DFT results

r2SCAN run on Ni3BeSi2 (space group P-3m1), interstitial H finished: binding energy of one added H atom = -1.43 eV, volume that one added H atom takes up = 3.4 Å³, change of the cell's net moment with one H atom added = 0.00 μB